First-principles data

At the PBEsol+U level, CuNiF$_{5}$ in P$\bar{1}$, #2 shows a static dielectric constant of 8.7. At the r²SCAN level, Ag$_{2}$MnSnS$_{4}$ in I$\bar{4}$2m, #121 shows a mean on site force constant (Ag) of 45 N/m, a mean on site force constant (Mn) of 100 N/m, a mean on site force constant (Sn) of 212 N/m and a mean on site force constant (S) of 123 N/m. At the r2SCAN and HSE06 level, Sr$_{2}$GdCu$_{2}$GaO$_{7}$ in Ima2, #46 shows a largest shear thickness coupling k2 of 1.4 %, a largest clamped film e31f of 0.46 C/m² and a largest harvesting figure of 1.5 GPa. At the r2SCAN + spin-orbit coupling level, free holes in HPC-bismuth(III) oxide shows a Seebeck coefficient at 600 K (doping 1e+18 per cm³) of 722 μV/K, a Seebeck coefficient at 600 K (doping 1e+19 per cm³) of 523 μV/K, a Seebeck coefficient at 600 K (doping 1e+20 per cm³) of 324 μV/K and a Seebeck coefficient at 600 K (doping 1e+21 per cm³) of 124 μV/K. At the HSE level, Sr2NBr in R-3m shows an electronic permittivity of 4.35, a refractive index of 2.09, a birefringence of 0.037, a reflectance below the gap of 0.124 and an electronic polarisability of 12.4 Å³ per formula unit. According to r2SCAN + spin-orbit coupling, electron transport in Ti(TeO$_{3}$)$_{2}$ in P2$_{1}$/c, #14 has a Seebeck coefficient at 900 K (doping 1e+18 per cm³) of -766 μV/K, a Seebeck coefficient at 900 K (doping 1e+19 per cm³) of -568 μV/K, a Seebeck coefficient at 900 K (doping 1e+20 per cm³) of -371 μV/K and a Seebeck coefficient at 900 K (doping 1e+21 per cm³) of -183 μV/K. According to r²SCAN, LaRhTeO$_{6}$ in P$\bar{3}$1c, #163 (at 300 K) has a lattice thermal conductivity (a) of 8.9 W/(m K), a lattice thermal conductivity (b) of 8.9 W/(m K) and a lattice thermal conductivity (c) of 6.1 W/(m K). According to r²SCAN, TiIrZnAl in F$\bar{4}$3m, #216 has a rms displacement along one axis at 298 K (Ti) of 0.071 Å, a rms displacement along one axis at 298 K (Ir) of 0.073 Å, a rms displacement along one axis at 298 K (Zn) of 0.101 Å and a rms displacement along one axis at 298 K (Al) of 0.080 Å. At the r²SCAN level, Ge$_{2}$Ta$_{2}$O$_{8}$(SO$_{4}$) in Cc, #9 (remark: signs depend on the cell's orientation) shows a piezoelectric strain coefficient (d11) of 4.2 pC/N, a piezoelectric strain coefficient (d12) of 0.0 pC/N, a piezoelectric strain coefficient (d13) of -5.1 pC/N, a piezoelectric strain coefficient (d15) of -1.7 pC/N, a piezoelectric strain coefficient (d24) of 8.8 pC/N and a piezoelectric strain coefficient (d26) of 5.2 pC/N. At the r2SCAN+U level, epsilon-ferric oxyhydroxide in Pmn2$_{1}$, #31 (at 300 K) shows a median free path (heat carriers) of 32 nm, a median speed (heat carriers) of 4.0 km/s and a median lifetime (heat carriers) of 6.8 ps. At the r²SCAN level, RhPS in Pca21 (remark: signs depend on the cell's orientation) shows a piezoelectric strain coefficient (d15) of 1.7 pC/N, a piezoelectric strain coefficient (d24) of 0.5 pC/N, a piezoelectric strain coefficient (d31) of 0.7 pC/N, a piezoelectric strain coefficient (d32) of -0.5 pC/N and a piezoelectric strain coefficient (d33) of -0.2 pC/N. According to r2SCAN+U and HSE06, CaV(PO$_{4}$)$_{2}$ in C2/m, #12 has an electronic permittivity of 3.38, a refractive index of 1.84, a birefringence of 0.156, a reflectance below the gap of 0.087, an electronic polarisability of 15.1 Å³ per formula unit and a highest polar longitudinal frequency of 1221 cm-1. At the r²SCAN level, Fe2Co3Ge in P-3m1 (at 300 K) (remark: metallic, and in good metals electrons carry most of the heat; the lattice part leaves out scattering by electrons, so may be too high) shows a lattice thermal conductivity (a) of 32 W/(m K), a lattice thermal conductivity (b) of 32 W/(m K) and a lattice thermal conductivity (c) of 32 W/(m K). At the r²SCAN level, CdAlAsSe in R3m shows a band edge's slope at 300 K (valence edge at a fixed lattice) of 0.21 meV/K, a band edge's zero point shift (valence edge at a fixed lattice) of 39 meV and a band edge's shift at 300 K (valence edge at a fixed lattice) of 85 meV. According to r2SCAN + spin-orbit coupling, free holes in LaY$_{3}$O$_{6}$ in C2, #5 (remark: The holes are so heavy that they may hop rather than move in bands, which the calculation assumes) has a Seebeck coefficient at 300 K (doping 1e+18 per cm³) of 696 μV/K, a Seebeck coefficient at 300 K (doping 1e+19 per cm³) of 498 μV/K, a Seebeck coefficient at 300 K (doping 1e+20 per cm³) of 300 μV/K and a Seebeck coefficient at 300 K (doping 1e+21 per cm³) of 111 μV/K. At the r2SCAN+rVV10 and r2SCAN level, K7TaAs4 in Pmn21 shows an elastic constant (C11) of 30.5 GPa, an elastic constant (C12) of 17.8 GPa, an elastic constant (C13) of 10.5 GPa, an elastic constant (C22) of 39.6 GPa, an elastic constant (C23) of 11.7 GPa and an elastic constant (C33) of 30.1 GPa. According to r²SCAN, chalcopyrite magnesium silicon phosphide in I$\bar{4}$2d, #122 has an elastic constant (C11) of 129 GPa, an elastic constant (C12) of 54.2 GPa, an elastic constant (C13) of 66.3 GPa, an elastic constant (C33) of 89.0 GPa, an elastic constant (C44) of 56.4 GPa and an elastic constant (C66) of 43.0 GPa. At the HSE06 + spin-orbit coupling level, electron transport in zinc hexafluorogermanate in R$\bar{3}$, #148 shows a highest power factor over relaxation time (300 K) of 3.1 ×10¹⁰ W/(m K² s), a highest power factor over relaxation time (600 K) of 8.5 ×10¹⁰ W/(m K² s) and a highest power factor over relaxation time (900 K) of 15 ×10¹⁰ W/(m K² s). At the r2SCAN + spin-orbit coupling level, electrons in BaZn2Sb2 in Pnma (remark: The undoped crystal's own electrons and holes change the coefficient by 10 μV/K or more up to 10¹⁹ per cm³ at 300 K, up to 10²⁰ at 600 K and up to 10²⁰ at 900 K, and the second set's often at heavier doping and lower temperature too. Those values hang on the overlap, and on giving electrons and holes the same relaxation time. r2SCAN can close a real gap. HSE06 gives these bands a gap of 0.05 eV) shows a highest power factor over relaxation time (with a coefficient of at least 100 microvolt per K, 300 K) of 3.6 ×10¹⁰ W/(m K² s), a highest power factor over relaxation time (with a coefficient of at least 100 microvolt per K, 600 K) of 13 ×10¹⁰ W/(m K² s) and a highest power factor over relaxation time (with a coefficient of at least 100 microvolt per K, 900 K) of 24 ×10¹⁰ W/(m K² s). At the r2SCAN + spin-orbit coupling level, electron transport in antifluorite rubidium sulfide shows a Seebeck coefficient at 900 K (doping 1e+18 per cm³) of -506 μV/K, a Seebeck coefficient at 900 K (doping 1e+19 per cm³) of -310 μV/K and a Seebeck coefficient at 900 K (doping 1e+20 per cm³) of -134 μV/K. At the PBEsol + spin-orbit coupling level, Ta3Sn in Pm-3n shows a plasma energy of 3.6 eV, a root mean square Fermi speed of 0.22 ×10⁶ m/s, a states of both spins at Fermi level of 1.84 per eV per atom, an electron phonon coupling lambda of 2.13, a transport electron phonon coupling of 2.35 and a phonon energy below which half of the transport coupling lies of 11 meV. At the r²SCAN level, Ti$_{4}$C$_{3}$O in Cmmm, #65 shows a resistivity at 300 K (a) of 19 μΩ cm, a resistivity at 300 K (b) of 15 μΩ cm and a resistivity at 300 K (c) of 15 μΩ cm. According to PBEsol + spin-orbit coupling, Ba$_{2}$Bi in I4/mmm, #139 has a phonon energy below which half of the resistivity at 77 K lies of 4.8 meV. According to r²SCAN, the XPS Ru 3d signal of TaRu$_{3}$ in P$\bar{6}$m2, #187 (reference: ruthenium, in space group 194) has a binding energy from the Fermi level of 279.88 eV, a binding energy shift of -0.12 eV, an initial state part of the shift of -0.10 eV and a screening part of the shift of -0.02 eV. At the r²SCAN level, InAl$_{2}$N$_{3}$ in Cc, #9 (at 600 K) shows a frequency below which heat is carried (50%) of 77 cm-1 and a frequency below which heat is carried (90%) of 289 cm-1. According to r2SCAN+rVV10, SrCa$_{3}$Se$_{4}$ in Cmmm, #65 (at 300 K) has a lattice thermal conductivity of 9.9 W/(m K), an isotopically pure lattice thermal conductivity of 10 W/(m K), a lattice thermal conductivity in 100 nm grains of 5.7 W/(m K), a lattice thermal diffusivity of 6.8 mm²/s, an isochoric heat capacity of 1.47 MJ/(m³ K) and a heat capacity weighted anharmonic linewidth percent of frequency of 0.86. At the r2SCAN + spin-orbit coupling level, electrons in Ba3Ga2HfO8 in P-3m1 shows a highest power factor over relaxation time (with a coefficient of at least 100 microvolt per K, 900 K) of 12 ×10¹⁰ W/(m K² s). According to r²SCAN, Cu$_{2}$CdSiSe$_{4}$ in I$\bar{4}$2m, #121 has a refractive indices for light polarised (across c) of 2.903 and a refractive indices for light polarised (along c) of 2.940. At the r2SCAN+U level, NiCrF$_{6}$ in R$\bar{3}$, #148 shows an energy above hull of 0.0 meV/atom and a density of 3.99 g/cm³. At the r2SCAN + spin-orbit coupling level, Ba$_{2}$GeTe$_{2}$Se$_{2}$ in P2$_{1}$/m, #11 (remark: The undoped crystal's own electrons and holes change the coefficient by 10 μV/K or more up to 10¹⁸ per cm³ at 900 K, and the second set's often at heavier doping and lower temperature too. Those values hang on the gap, and on giving electrons and holes the same relaxation time. r2SCAN usually makes a gap too narrow. HSE06 gives these bands a gap of 1.42 eV) shows a undoped carriers of each sign (600 K) of 3.5e+15 per cm³ and a undoped carriers of each sign (900 K) of 1.9e+17 per cm³. At the r²SCAN level, spinel Lu$_{2}$CdS$_{4}$ (at 300 K) shows a median free path (heat carriers) of 160 nm, a median speed (heat carriers) of 2.1 km/s and a median lifetime (heat carriers) of 71 ps. At the r²SCAN level, NiCo$_{4}$VS$_{8}$ in R3m, #160 shows a mean phonon frequency of 277 cm-1, a Debye temperature of the mean phonon frequency of 532 K, a widest phonon gap of 76 cm-1, a zero point energy of 51.6 meV/atom and an isochoric specific heat at 298 K of 0.495 J/(g K).